Computed values

AgCuAl2 (P2/m), +1.2% biaxial strain in the (001) plane by DFT (r2SCAN) → V/N 15 Å3/atom
trigonal Se (P3121), -1% uniaxial strain along [11-20] by PBE+D3(BJ) (remark: doubtful: it relaxed to a cell whose proportions differ from the given one's by over 8%) → calculated VBM–CBM gap 0.4 eV; vs lab value: unstrained Se (hexagonal, P3121): band gap = 1.74 eV (300 K, direct)